Computed values

* α-cristobalite SiO2(101) with a single-silanol density of 4.9 nm⁻², band of the Hf-O stretch of O bonded to Hf and Zn (mixed with the motion of the slab's own bonds; one mode per cell) at the reacting site after the step Hf-O-H* + ZnEt2 → Hf-O-ZnEt* + C2H6 (earlier: HfCl4 binds at O-H and loses Cl as HCl, then H2O replaces the grafted group's Cl with OH, releasing HCl (three times)), computational cell 1.6 nm² in area: rev-vdW-DF2 (remark: such values missed their lab check in r2SCAN+rVV10; the product may have lower forms; less sure, as it couples to atoms that were held) harmonic wavenumber 651 1/cm
* the aqueous cleavage of the Cd-S bond of Cd(OH)(H2O)2-SH (a cluster model of CdS) by H3PO4, 3 further explicit waters, etchant at 1 mol/L, direct path with no adduct: r2SCAN-D4/SMD//B3LYP-D4 (remark: this method missed its lab check; the metal has fewer neighbors than in many solids, so may react far more easily than its film; the metal may hold too few waters; ωB97M-V's barriers on metals are below measured ones) activation free energy at 25 °C (largest rise from the reactants or any earlier minimum, on or off the pathway) 49.0 kJ mol⁻¹, log10 of the Eyring rate constant per bond (s⁻¹) at 25 °C and 1 M etchant 4.2
* adsorbate-free GaP(110), reaction Be (adatom) + Ga (top layer) → Be (top layer) + Ga (adatom) (an adatom's exchange into the top layer), slab model with a 1.25 nm² lateral cell: RPBE//r2SCAN+rVV10 (remark: not checked against measurements) energy of reaction -1.33 eV
* gaseous CuCl(py), name: chloro(pyridine)copper: binary-encounter-Bethe (BEB) theory on G0W0 levels//ωB97X-D3(BJ) (remark: not checked against measurements) total electron-impact ionization cross section at 10 eV 0.321 Å², total electron-impact ionization cross section at 12 eV 1.23 Å², total electron-impact ionization cross section at 15 eV 3.07 Å², total electron-impact ionization cross section at 20 eV 6.53 Å², total electron-impact ionization cross section at 30 eV 12.2 Å², total electron-impact ionization cross section at 50 eV 17.5 Å²
* Si dangling bond (backed by two O and one Si) with added S near the interface of SiO2 on Si(001) (model 2), at a depth of 0.9 Å in amorphous SiO2 from interface 1: HSE06 hybrid DFT (remark: one site in one model; the defect moves or rebonds away from this site; the site was built around H, so may be tight; a lower structure may be missing; the passivant also bonds to other atoms; includes a wider rearrangement of the stack; its rebonding leaves an atom further out short of a bond; not checked against measurements) binding energy relative to an isolated S atom with the Fermi level at the Si valence band maximum (positive = bound) 2.09 eV
* non-crystalline In-Zn oxide of metal composition In:Zn = 1:2, O atom (bonded to 3 In and 1 Zn; 3.19 Å from the defect) at an O vacancy (charge 0; the missing O was bonded to 1 In and 3 Zn; nearest metals Zn at 1.6 Å, In at 1.6 Å, Zn at 2.2 Å, Zn at 2.8 Å and In at 3.3 Å): LAK on r2SCAN geometries (remark: such values missed their lab check; a learned potential made the glass; it may ionize in a larger cell; the sign means little, as η is near 1) ¹⁷O quadrupole coupling C_Q (eQV_zz/h) -2.23 MHz
* •N≡Ga3 dangling bond with an added F, near the interface of SiO2 on polar-face Al0.25Ga0.75N, d = 1.1 Å into Al0.25Ga0.75N, interface 2: N-polar Al0.25Ga0.75N(000-1)/SiO2: r2SCAN meta-GGA (remark: one site in one model; the site was built around H, so may be tight; a lower structure may be missing; the passivant doesn't stay bonded at the defect; the defect moves or rebonds away from this site; not checked against measurements) energy to release F into an interstitial site 4.8 Å into Al0.25Ga0.75N, Fermi level mid-gap in Al0.25Ga0.75N 1.09 eV, binding energy (positive if bound) relative to interstitial F 4.8 Å into the Al0.25Ga0.75N, Fermi level at the CBM of Al0.25Ga0.75N 0.62 eV
* single N atom inserted into amorphous Ir45Ta55, single model cell, deepest site, distances to Ta of 2.07, 2.08, 2.16, 2.21, 2.29, 2.42 Å, excluding zero-point vibrations: RPBE on rescaled r2SCAN geometries (remark: not checked against measurements; a learned potential made the glass) energy change per atom on dissolving from N2 gas into the most stable site -1.54 eV
* single F atom inserted into amorphous Ru70Ta30, average over structural realizations, fractional occupancy 0.5 at the lowest-energy site, at equilibrium in an ideal F2 atmosphere: r2SCAN meta-GGA (remark: not checked against measurements; the glass itself settled at a site, which makes this unsure; a most stable site has a host atom moved to another place, and a lower one may have been missed; a learned potential made the glass) decadic logarithm of the 25 °C gas pressure in bars -57.8, decadic logarithm of the 100 °C gas pressure in bars -44.5, decadic logarithm of the 400 °C gas pressure in bars -21.0
* gas-phase abstraction MoH2(EtCp)2 + NH2 → MoH(EtCp)2 + NH3: r2SCAN-D4//ωB97X-D3(BJ) (remark: the same calculation in ωB97M-V missed its lab check on activation energies) Δ‡H at 298 K (doublet PES, referenced to separated reactants) -16.6 kJ mol⁻¹
* amorphous In-Ga-Zn oxide (In:Ga:Zn = 1:3:2), O atom (bonded to 3 Ga; 3.63 Å from the defect) at interstitial H (charge -1; as a hydroxyl; nearest metals Zn at 2.4 Å, Ga at 2.4 Å, In at 2.7 Å, Zn at 2.8 Å and Zn at 2.8 Å): r2SCAN meta-GGA (remark: not checked against measurements; a learned potential made the glass; metals trap two of the electrons, and in HSE06 such forms are almost never as stable as charge +1; without the cell's charged background, about 0.2 eV higher per unit of positive charge; with the core hole its sign may differ) O 1s binding energy shift without final-state effects, relative to the O average in the defect-free film 0.04 eV, initial-state O 1s core-level binding energy shift relative to the same atom in the defect-free structure 0.15 eV
* the reaction 9 Ni2Al3(s) + Ni(PF3)4(g) → 4 AlF3(s) + 19 NiAl(s) + 4 AlP(s): RPBE//rev-vdW-DF2 (remark: this method missed its lab check, putting depositions too far uphill) ΔE_elec of reaction -17.87 eV, free energy change of the reaction at 200 °C, 1 bar of each gas -16.60 eV, free energy change of the reaction at 300 °C, 1 bar of each gas -16.34 eV, free energy change of the reaction at 400 °C, 1 bar of each gas -16.07 eV